Calculated properties

| compound | space group | system | method | remark | result |
|---|---|---|---|---|---|
| rhombohedral Sc6InN7 | R-3m, No. 166 | (0001) in-plane biaxial strain of +3% | DFT-PBEsol | doubtful | total energy per atom referenced to zero strain 28.27 meV atom⁻¹ |
| WMo3Se8 | Pmm2 | +0.75% uniaxial strain along [100] | rev-vdW-DF2 | - | total energy per atom referenced to zero strain 0.540 meV atom⁻¹; uniaxial stress σ (positive in tension) 1.220 GPa |